Simulation summary

crystal, space group, system, theory, remark, result
Mn2CuGa, P4/mmm, -, PET-OMat-S (machine-learned potential), -, elastic tensor component C44 94.18 GPa; Poisson's ratio (Voigt–Reuss–Hill average) 0.249; polycrystalline longitudinal elastic wave velocity v_l 4.950 km s⁻¹; transverse sound velocity v_t of the polycrystalline aggregate 2.862 km s⁻¹; Debye temperature derived from elastic moduli 401.4 K
ZnZrO3, R3c, -, rigid-ion Morse (force field), -, elastic tensor component C44 111.5 GPa; Poisson's ratio (Voigt–Reuss–Hill average) 0.268; polycrystalline longitudinal elastic wave velocity v_l 7.280 km s⁻¹; transverse sound velocity v_t of the polycrystalline aggregate 4.097 km s⁻¹; Debye temperature derived from elastic moduli 600.6 K
Cu4 Lu1 Y1 Zr6, "I4mm, tetragonal", -, MACE-MPA-0 (machine-learned potential), -, elastic tensor component C44 54.32 GPa; Poisson's ratio (Voigt–Reuss–Hill average) 0.292; polycrystalline longitudinal elastic wave velocity v_l 4.419 km s⁻¹; transverse sound velocity v_t of the polycrystalline aggregate 2.396 km s⁻¹; Debye temperature derived from elastic moduli 290.4 K
Cr1 F6 In1, "R-3, rhombohedral", -, PBEsol, -, elastic tensor component C44 49.98 GPa; highest spin moment of any atom 2.791 μ_B; MAE (positive for easy axis) -0.004 meV atom⁻¹; uniaxial magnetocrystalline anisotropy constant K_u (positive for easy axis) -0.043 MJ/m³; μ_orb of the most magnetic element -0.040 μ_B; Poisson's ratio (Voigt–Reuss–Hill average) 0.122
WRu4Al3, I4/mmm, -, PET-OMat-S (machine-learned potential), -, elastic tensor component C44 114.1 GPa; Poisson's ratio (Voigt–Reuss–Hill average) 0.280; polycrystalline longitudinal elastic wave velocity v_l 6.216 km s⁻¹; transverse sound velocity v_t of the polycrystalline aggregate 3.436 km s⁻¹; Debye temperature derived from elastic moduli 473.5 K
Al1 Co1 V1, "I4mm, tetragonal", -, MACE-MPA-0 (machine-learned potential), -, elastic tensor component C44 116.7 GPa; Poisson's ratio (Voigt–Reuss–Hill average) 0.287; polycrystalline longitudinal elastic wave velocity v_l 6.676 km s⁻¹; transverse sound velocity v_t of the polycrystalline aggregate 3.651 km s⁻¹; Debye temperature derived from elastic moduli 523.2 K
MgHg2Zn2Se5, I-4m2, -, PET-OMAD-S (machine-learned potential), -, elastic tensor component C44 23.26 GPa; Poisson's ratio (Voigt–Reuss–Hill average) 0.354; polycrystalline longitudinal elastic wave velocity v_l 3.527 km s⁻¹; transverse sound velocity v_t of the polycrystalline aggregate 1.678 km s⁻¹; Debye temperature derived from elastic moduli 190.8 K
Br5 Cl1 Cs2 Zr1, "I4mm, tetragonal", -, PET-MAD-S 1.6 (machine-learned potential), -, elastic tensor component C44 7.72 GPa; Poisson's ratio (Voigt–Reuss–Hill average) 0.260; polycrystalline longitudinal elastic wave velocity v_l 2.220 km s⁻¹; transverse sound velocity v_t of the polycrystalline aggregate 1.264 km s⁻¹; Debye temperature derived from elastic moduli 127.0 K
Pt6 Ta7, "R-3m, rhombohedral", -, EAM (force field), -, elastic tensor component C44 31.71 GPa; Poisson's ratio (Voigt–Reuss–Hill average) 0.391; polycrystalline longitudinal elastic wave velocity v_l 3.621 km s⁻¹; transverse sound velocity v_t of the polycrystalline aggregate 1.535 km s⁻¹; Debye temperature derived from elastic moduli 199.6 K
Br2 Cl1 Cs3, "P-3m1, trigonal", -, MACE-MPA-0+D3(BJ) (machine-learned potential), -, elastic tensor component C44 9.30 GPa; Poisson's ratio (Voigt–Reuss–Hill average) 0.329; polycrystalline longitudinal elastic wave velocity v_l 2.392 km s⁻¹; transverse sound velocity v_t of the polycrystalline aggregate 1.208 km s⁻¹; Debye temperature derived from elastic moduli 113.1 K
ordered InAs0.875Sb0.125, "I-42m, tetragonal", -, MACE-MPA-0 (machine-learned potential), -, elastic tensor component C44 28.50 GPa; Poisson's ratio (Voigt–Reuss–Hill average) 0.327; empirical Vickers hardness estimate 2.919 GPa; polycrystalline longitudinal elastic wave velocity v_l 3.759 km s⁻¹; transverse sound velocity v_t of the polycrystalline aggregate 1.905 km s⁻¹; Debye temperature derived from elastic moduli 203.5 K
S1 Ti3, "P6322, hexagonal", at the lattice parameters of Zr3S, SevenNet-0 (machine-learned potential), doubtful: it relaxed to a cell whose proportions differ from the given one's by over 8%, elastic tensor component C44 21.26 GPa; Poisson's ratio (Voigt–Reuss–Hill average) 0.250; polycrystalline longitudinal elastic wave velocity v_l 3.914 km s⁻¹; transverse sound velocity v_t of the polycrystalline aggregate 2.259 km s⁻¹; Debye temperature derived from elastic moduli 266.4 K
Al2 Pb1 S4, "I422, tetragonal", -, PET-MAD-S 1.6 (machine-learned potential), -, elastic tensor component C44 25.25 GPa; Poisson's ratio (Voigt–Reuss–Hill average) 0.265; polycrystalline longitudinal elastic wave velocity v_l 4.363 km s⁻¹; transverse sound velocity v_t of the polycrystalline aggregate 2.467 km s⁻¹; Debye temperature derived from elastic moduli 286.3 K
TaMoSi3C5, R3m, -, SevenNet-l3i5 (machine-learned potential), -, elastic tensor component C44 38.97 GPa; Poisson's ratio (Voigt–Reuss–Hill average) 0.342; polycrystalline longitudinal elastic wave velocity v_l 7.019 km s⁻¹; transverse sound velocity v_t of the polycrystalline aggregate 3.441 km s⁻¹; Debye temperature derived from elastic moduli 507.4 K
Co8 Ir1, "I4/mmm, tetragonal", -, SevenNet-0 (machine-learned potential), -, elastic tensor component C44 89.45 GPa; Poisson's ratio (Voigt–Reuss–Hill average) 0.365; polycrystalline longitudinal elastic wave velocity v_l 5.090 km s⁻¹; transverse sound velocity v_t of the polycrystalline aggregate 2.348 km s⁻¹; Debye temperature derived from elastic moduli 351.4 K
Cd3 Pb2 Se3 Te2, "R3m, rhombohedral", -, SevenNet-0 (machine-learned potential), -, elastic tensor component C44 4.58 GPa; Poisson's ratio (Voigt–Reuss–Hill average) 0.399; polycrystalline longitudinal elastic wave velocity v_l 2.723 km s⁻¹; transverse sound velocity v_t of the polycrystalline aggregate 1.117 km s⁻¹; Debye temperature derived from elastic moduli 114.0 K
Rh3IrAl4, P4/mmm, -, SevenNet-0 (machine-learned potential), -, elastic tensor component C44 61.11 GPa; Poisson's ratio (Voigt–Reuss–Hill average) 0.395; polycrystalline longitudinal elastic wave velocity v_l 5.427 km s⁻¹; transverse sound velocity v_t of the polycrystalline aggregate 2.260 km s⁻¹; Debye temperature derived from elastic moduli 318.8 K
Hf1 Nb1 Se6 Zr1, "P3m1, trigonal", -, PET-OMat-S (machine-learned potential), doubtful: it relaxed to a cell whose proportions differ from the given one's by over 8%, elastic tensor component C44 46.26 GPa; Poisson's ratio (Voigt–Reuss–Hill average) 0.415; polycrystalline longitudinal elastic wave velocity v_l 3.958 km s⁻¹; transverse sound velocity v_t of the polycrystalline aggregate 1.508 km s⁻¹; Debye temperature derived from elastic moduli 178.4 K
Co1 Fe8, "I4/mmm, tetragonal", -, PET-OMat-S (machine-learned potential), -, elastic tensor component C44 105.4 GPa; Poisson's ratio (Voigt–Reuss–Hill average) 0.247; polycrystalline longitudinal elastic wave velocity v_l 5.563 km s⁻¹; transverse sound velocity v_t of the polycrystalline aggregate 3.225 km s⁻¹; Debye temperature derived from elastic moduli 472.2 K
Ba2 Bi2 F2 Ir1 Rh1, "P-4m2, tetragonal", -, PET-MAD-S 1.6 (machine-learned potential), -, elastic tensor component C44 33.06 GPa; Poisson's ratio (Voigt–Reuss–Hill average) 0.319; polycrystalline longitudinal elastic wave velocity v_l 3.028 km s⁻¹; transverse sound velocity v_t of the polycrystalline aggregate 1.561 km s⁻¹; Debye temperature derived from elastic moduli 182.1 K
Hf1 N1 Nb1, "P4/nmm, tetragonal", -, PET-OMat-S (machine-learned potential), -, elastic tensor component C44 95.53 GPa; Poisson's ratio (Voigt–Reuss–Hill average) 0.295; polycrystalline longitudinal elastic wave velocity v_l 5.558 km s⁻¹; transverse sound velocity v_t of the polycrystalline aggregate 2.999 km s⁻¹; Debye temperature derived from elastic moduli 411.1 K
Ga1 Mn6 Pb5 Zr1, "P-6m2, hexagonal", -, SevenNet-l3i5 (machine-learned potential), not the ground state, elastic tensor component C44 22.78 GPa; Poisson's ratio (Voigt–Reuss–Hill average) 0.283; polycrystalline longitudinal elastic wave velocity v_l 3.314 km s⁻¹; transverse sound velocity v_t of the polycrystalline aggregate 1.825 km s⁻¹; Debye temperature derived from elastic moduli 226.8 K
Ge2 Ir1 Ni2 W1, "P4mm, tetragonal", -, PET-OMat-S (machine-learned potential), -, elastic tensor component C44 62.53 GPa; Poisson's ratio (Voigt–Reuss–Hill average) 0.367; polycrystalline longitudinal elastic wave velocity v_l 4.724 km s⁻¹; transverse sound velocity v_t of the polycrystalline aggregate 2.162 km s⁻¹; Debye temperature derived from elastic moduli 303.0 K
cubic perovskite AgTaO3, -, at the lattice parameters of KTaO3, LDA, -, elastic tensor component C44 55.89 GPa; Poisson's ratio (Voigt–Reuss–Hill average) 0.316; polycrystalline longitudinal elastic wave velocity v_l 6.058 km s⁻¹; transverse sound velocity v_t of the polycrystalline aggregate 3.145 km s⁻¹; Debye temperature derived from elastic moduli 452.3 K
RbNaGeF6, P312, -, PET-MAD-S 1.6 (machine-learned potential), -, elastic tensor component C44 14.17 GPa; Poisson's ratio (Voigt–Reuss–Hill average) 0.314; polycrystalline longitudinal elastic wave velocity v_l 3.616 km s⁻¹; transverse sound velocity v_t of the polycrystalline aggregate 1.885 km s⁻¹; Debye temperature derived from elastic moduli 242.7 K
Bi1 Ca1 Li1, "P63/mmc, hexagonal", -, SevenNet-0 (machine-learned potential), -, elastic tensor component C44 12.32 GPa; Poisson's ratio (Voigt–Reuss–Hill average) 0.307; polycrystalline longitudinal elastic wave velocity v_l 2.648 km s⁻¹; transverse sound velocity v_t of the polycrystalline aggregate 1.397 km s⁻¹; Debye temperature derived from elastic moduli 155.9 K
Pt3 Ti5, "P-4m2, tetragonal", -, PET-MAD-S 1.6 (machine-learned potential), -, elastic tensor component C44 62.06 GPa; Poisson's ratio (Voigt–Reuss–Hill average) 0.310; polycrystalline longitudinal elastic wave velocity v_l 4.927 km s⁻¹; transverse sound velocity v_t of the polycrystalline aggregate 2.586 km s⁻¹; Debye temperature derived from elastic moduli 344.8 K
Cs1 Cu1 Se1, "P63/mmc, hexagonal", -, PET-MAD-S 1.6 (machine-learned potential), -, elastic tensor component C44 16.39 GPa; Poisson's ratio (Voigt–Reuss–Hill average) 0.238; polycrystalline longitudinal elastic wave velocity v_l 3.446 km s⁻¹; transverse sound velocity v_t of the polycrystalline aggregate 2.020 km s⁻¹; Debye temperature derived from elastic moduli 218.1 K
Ag1 Bi1 In2, "R3m, rhombohedral", -, SevenNet-0 (machine-learned potential), -, elastic tensor component C44 4.34 GPa; Poisson's ratio (Voigt–Reuss–Hill average) 0.457; polycrystalline longitudinal elastic wave velocity v_l 2.402 km s⁻¹; transverse sound velocity v_t of the polycrystalline aggregate 0.676 km s⁻¹; Debye temperature derived from elastic moduli 75.84 K
Bi3 Co1 La2 Rh4, "P-4m2, tetragonal", -, MACE-MPA-0 (machine-learned potential), -, elastic tensor component C44 21.19 GPa; Poisson's ratio (Voigt–Reuss–Hill average) 0.416; polycrystalline longitudinal elastic wave velocity v_l 3.417 km s⁻¹; transverse sound velocity v_t of the polycrystalline aggregate 1.293 km s⁻¹; Debye temperature derived from elastic moduli 155.4 K
SrPtTeO6, P312, -, SevenNet-l3i5 (machine-learned potential), -, elastic tensor component C44 38.26 GPa; Poisson's ratio (Voigt–Reuss–Hill average) 0.321; polycrystalline longitudinal elastic wave velocity v_l 4.788 km s⁻¹; transverse sound velocity v_t of the polycrystalline aggregate 2.457 km s⁻¹; Debye temperature derived from elastic moduli 334.2 K
Co5 Pd2 Pt3, "P3m1, trigonal", -, PET-OMat-S (machine-learned potential), -, elastic tensor component C44 53.68 GPa; Poisson's ratio (Voigt–Reuss–Hill average) 0.329; polycrystalline longitudinal elastic wave velocity v_l 4.683 km s⁻¹; transverse sound velocity v_t of the polycrystalline aggregate 2.366 km s⁻¹; Debye temperature derived from elastic moduli 331.8 K